First-principles data

## hexagonal Ca2MgZn3 in P63/mmc, neutral vacant Mg site, cell size N_atoms = 36
r²SCAN+D3(BJ)-ATM results
density of states within about 0.4 eV of the Fermi level: 0.524 states/eV per atom

## orthorhombic Mo2NbTa (0 1 0) surface in Cmm2, 4.6 Å thick film
GGA-PBEsol results
density of states within about 0.2 eV of the Fermi level: 1.227 states/eV per atom

## tetragonal HfN5NbZr3 (1 1 0) surface in I4mm, 9.0 Å thick film
r²SCAN results
remark: doubtful: the cells may differ in a second way, such as a distortion that only some of them made, so their differences needn't come from the stated change
density of states within about 0.2 eV of the Fermi level: 0.249 states/eV per atom

## rhombohedral CdHgSeTe in R3m, Cd-site Li, 14.3% Li doping
r²SCAN results
lattice constant a: 4.461 Å
lattice constant c: 22.08 Å
mean distance from the doped site to its 4 nearest neighbours: 2.637 Å
change in volume per atom: -1.821 %

## trigonal CdHgS6Zn4 in P3m1, neutral vacant Zn site (site 3 of 4), 36-atom host supercell, chemical potentials taken from the elemental phases
GGA-PBEsol results
formation energy: 3.91 eV

## tetragonal Ge5S2Se4Sn3Te2 in I4mm
GGA-PBEsol results
formation energy: -0.26 eV per atom

## monoclinic BaLa2O6Sr3 in C2
MACE-MPA-0 (machine-learned potential) results
volume: 18.8 Å³ per atom

## tetragonal HgTe3Zn2 (1 0 0) surface in I-4m2, 4.4 Å thick film
HSE results
surface energy: 0.17 J/m²

## orthorhombic CHf4N in Cmmm, Hf-site W (next to 2 C and 1 N), sublattice concentration 1/16
mBEEF results
density of states within about 0.4 eV of the Fermi level: 0.434 states/eV per atom

## trigonal GaInSe2 in P3m1, neutral vacant Ga site (site 2 of 2), 32-atom host supercell, chemical potentials taken from the elemental phases
r²SCAN+D3(BJ) results
formation energy: 2.46 eV

## tetragonal AlBGa2N4 in P-42m
DFT-LDA results
theoretical widest gap near the Fermi level: 3.177 eV
theoretical gap between filled and empty levels: 3.177 eV

## cubic CaZn (1 0 1) surface in Pm-3m, 10.2 Å thick film
DFT-LDA results
remark: doubtful: it includes the strain energy of another functional's geometry
surface energy: 0.78 J/m²

## rhombohedral AgBi2O6Pt in R3, neutral vacant O site (4-fold site), 30-atom host supercell, chemical potentials taken from the elemental phases
DFT-LDA results
remark: doubtful: it includes the strain energy of another functional's geometry
formation energy: 2.28 eV

## trigonal Hg2Se3Zn (11-20) surface in P3m1, 6.3 Å thick film
HSE results
electron affinity: 4.17 eV

## tetragonal Ga3In (1 0 0) surface in I4/mmm, 10.2 Å thick film
PET-OMat-S (machine-learned potential) results
surface energy: 0.45 J/m²

## RhCoP in P4/nmm, (101) surface, 9.0 Å film
r²SCAN results
density of states within about 0.2 eV of the Fermi level: 0.693 states/eV per atom
spin polarisation near the Fermi level: -30.63 %
largest spin moment on one atom: 1.389 μB

## orthorhombic iridium tetrafluoride (1 0 0) surface in Fdd2, 11.7 Å thick film
HSE results
theoretical band gap: 0.73 eV

## tetragonal Fe2GeLa2Si in P4mm, neutral vacant Ge site, 24-atom host supercell, chemical potentials taken from the elemental phases
GGA-PBEsol results
formation energy: 3.84 eV

## BaNb7O9 in P4/mmm
r²SCAN+D3(BJ) results
density of states within about 0.4 eV of the Fermi level: 0.247 states/eV per atom

## Zr4Nb2Fe3Zn3 in C2/m
mTASK results
net magnetic moment: 0.12 μB per atom

## monoclinic Ga5InMg6 in C2/m, neutral interstitial Ga, cell size N_atoms = 24
r²SCAN+D3(BJ)-ATM results
density of states within about 0.4 eV of the Fermi level: 0.332 states/eV per atom

## Y3PtPd2In3 in P-62m, (10-10) surface, 19.7 Å film
r²SCAN+SOC results
work function: 3.40 eV

## tetragonal Ag2RhZr in I4/mmm
HSEsol results
density of states within about 0.2 eV of the Fermi level: 0.207 states/eV per atom
mean Fermi velocity: 7.904 10⁵ m/s

## orthorhombic In2N3Sc (0 1 0) surface in Immm, 7.0 Å thick film
r²SCAN results
electron affinity: 3.33 eV

## monoclinic Ag2AlGaPt2 in Pm
AM05 results
theoretical band gap: 0.00 eV

## tetragonal Sc3Y5 in P4mm, neutral Sc-on-Y antisite defect (site 2 of 4), cell size N_atoms = 32
r²SCAN results
mean outward shift of the defect site's first shell of neighbours: -0.042 Å
largest shift of a host atom: 0.063 Å

## tetragonal NiPt (0 0 1) surface in I41/amd, 3.8 Å thick film
DFT-LDA results
density of states within about 0.2 eV of the Fermi level: 1.746 states/eV per atom
spin polarisation near the Fermi level: -37.23 %
largest spin moment on one atom: 0.773 μB
magnetocrystalline anisotropy (positive for an easy axis): -2.495 meV/atom
magnetocrystalline anisotropy per area of the film (positive for an easy axis): -11.97 mJ/m²
orbital moment of the most magnetic element: 0.033 μB

## stannite-type CdCu2SnTe4, Cd-site In, sublattice concentration 1/4
DFT-LDA results
theoretical gap between filled and empty levels: 0.000 eV

## trigonal AuNiPdSn2 in P3m1
r²SCAN results
formation energy: -0.24 eV per atom

## orthorhombic Ag9Cu (1 1 0) surface in Pmmm, 9.3 Å thick film
r²SCAN+D3(BJ)-ATM results
work function: 4.38 eV

## TlIn3Cu2Cl4Br4 in Amm2
r²SCAN results
remark: doubtful: it includes the strain energy of another functional's geometry
energy of mixing from Tl2CuCl2Br2 and In2CuCl2Br2 in the I4/mmm structure: -2.413 meV/atom

## tetragonal AlFe5Mn2 in I4/mmm
GGA-PBEsol results
volume: 10.8 Å³ per atom